compound & symmetry & method & lowest optical phonon at the zone centre (negative if imaginary) [cm⁻¹] \\
\hline
tetragonal MgLaAgSi2 & #119 & PET-OMAD-S (machine-learned potential) & 89.02 \\
orthorhombic FePd5Cu6 & #71 & EAM (force field) & 78.17 \\
monoclinic PtNi2Cu3 & #8 & MACE-MPA-0 (machine-learned potential) & 97.15 \\
monoclinic Sr5N2S2 & #12 & PET-OMAD-S (machine-learned potential) & 62.14 \\
hexagonal ScInS2 & #194 & GGA-PBEsol & 36.93 \\
LaCoZn & P-62m & GGA-PBEsol & 63.83 \\
PtNi6 & R-3m & EAM (force field) & 47.36 \\
Gd3CuO6 & P-1 & SevenNet-0+D3(BJ) (machine-learned potential) & 71.11 \\
tetragonal Zr4Al & #87 & GGA-PBEsol & 47.64 \\
tetragonal Fe5PtPdNi3 & #99 & PET-OMat-S (machine-learned potential) & 57.39 \\
hexagonal GaAl2C & #194 & MACE-MPA-0 (machine-learned potential) & 44.90 \\
tetragonal CaIrCoSi2 & #119 & r²SCAN & 179.9 \\
Ti2Sn3S4Se6 & Cm & PET-OMat-S+D3(BJ) (machine-learned potential) & 32.79 \\
KBaSb & P63/mmc & AM05 & 60.90 \\
tetragonal Zr4PtCu & #123 & GGA-PBEsol & 75.38 \\
orthorhombic Sn2ZnO3 & #59 & rVV10 & 34.01 \\